{"compound": "tetragonal magnesium fluoride", "system": "Br-for-F substitution", "method": "r²SCAN", "nearest-neighbor Br-F distance (charge state +4) [Å]": 1.83, "Δr(Br) from the lattice site, q = +4 [Å]": 1.38, "nearest-neighbor Br-F distance (charge state +3) [Å]": 1.84, "Δr(Br) from the lattice site, q = +3 [Å]": 2.09, "nearest-neighbor Br-F distance (charge state +2) [Å]": 1.88, "Δr(Br) from the lattice site, q = +2 [Å]": 2.08}